With DFT (r2SCAN), we obtain for Sc₃Pb (space group I4/mmm) a density of 6.00 g/cm^3, a decomposition energy (negative if stable) of 44 meV atom⁻¹, a cohesive energy per atom of 4.08 eV/atom and a density of states at the Fermi energy of 0.39 per eV per atom.

Calculations on CaMo₂O₄ (space group Pnma) with r²SCAN+U yield a density of 5.89 g/cm^3 and a decomposition energy (negative if stable) of -45 meV atom⁻¹.

With DFT (r2SCAN), we obtain for Mn6Ga2N (space group P4/mmm) a density of 6.54 g/cm^3, a decomposition energy (negative if stable) of 17 meV atom⁻¹, a cohesive energy per atom of 3.60 eV/atom and a density of states at the Fermi energy of 0.61 per eV per atom.

Calculations on Mn₆FeSnN₂ (space group Fm3̄m) with DFT (r2SCAN) yield a density of 7.03 g/cm^3, a decomposition energy (negative if stable) of 58 meV atom⁻¹, a cohesive energy per atom of 3.95 eV/atom and a density of states at the Fermi energy of 0.41 per eV per atom.

With DFT (r2SCAN), we obtain for ordered ZnSe₀.₈₇₅S₀.₁₂₅ (space group F4̄3m) a density of 5.15 g/cm^3, a decomposition energy (negative if stable) of 5 meV atom⁻¹ and a cohesive energy per atom of 2.89 eV/atom.

Calculations on CuHg₂AlTe₄ (space group I4̄2m) with DFT (r2SCAN) yield a density of 6.68 g/cm^3, a decomposition energy (negative if stable) of 9 meV atom⁻¹ and a cohesive energy per atom of 2.49 eV/atom.

Calculations on MoIn₃Al₈Sb₁₂ (space group P1) with r²SCANh yield a density of 4.78 g/cm^3 and a decomposition energy (negative if stable) of 108 meV atom⁻¹.

Experimentally, ZnIn2Se4 (I-4) has a density of 5.36 g/cm³ (tetragonal, directly measured, not X-ray). With r²SCAN+rVV10, we obtain for defect chalcopyrite ZnIn₂Se₄ a density of 5.40 g/cm^3, a decomposition energy (negative if stable) of -20 meV atom⁻¹ and a cohesive energy per atom of 3.26 eV/atom.

Calculations on MgV₄O₉ (space group P4/n) with r²SCAN+U yield a density of 3.84 g/cm^3 and a decomposition energy (negative if stable) of 57 meV atom⁻¹.

With DFT (r2SCAN), we obtain for TaFeSi (space group Pnma) a density of 10.75 g/cm^3, a decomposition energy (negative if stable) of -63 meV atom⁻¹, a cohesive energy per atom of 6.29 eV/atom and a density of states at the Fermi energy of 0.57 per eV per atom.

With DFT (r2SCAN), we obtain for Hf₂Ge (space group I4/mcm) a density of 12.39 g/cm^3, a decomposition energy (negative if stable) of -55 meV atom⁻¹, a cohesive energy per atom of 6.25 eV/atom and a density of states at the Fermi energy of 0.37 per eV per atom.

Calculations on VMoC (space group P3m1) with DFT (r2SCAN) yield a density of 7.57 g/cm^3, a decomposition energy (negative if stable) of 72 meV atom⁻¹, a cohesive energy per atom of 6.33 eV/atom and a density of states at the Fermi energy of 0.47 per eV per atom.

Experimentally, Cu2ZnSiTe4 (tetragonal) has a density of 5.795 g/cm³ (from X-ray cell). Calculations on kesterite-type Cu₂ZnSiTe₄ with DFT (r2SCAN) yield a density of 5.71 g/cm^3 and a cohesive energy per atom of 3.11 eV/atom.

With r²SCAN+rVV10, we obtain for SrIrBe (space group P4/nmm) a density of 6.49 g/cm^3, a decomposition energy (negative if stable) of -14 meV atom⁻¹, a cohesive energy per atom of 4.89 eV/atom and a density of states at the Fermi energy of 0.43 per eV per atom.

Experimentally, Li2BeSiO4 (liberite, Pc) has a density of 2.688 g/cm³. With r²SCAN+rVV10, we obtain for Li₂BeSiO₄ (space group C222₁) a density of 2.67 g/cm^3, a decomposition energy (negative if stable) of 10 meV atom⁻¹ and a cohesive energy per atom of 5.76 eV/atom.

Calculations on CaTe3 (space group P-421m) with DFT (r2SCAN) yield a density of 5.49 g/cm^3, a decomposition energy (negative if stable) of 188 meV atom⁻¹ and a cohesive energy per atom of 3.00 eV/atom.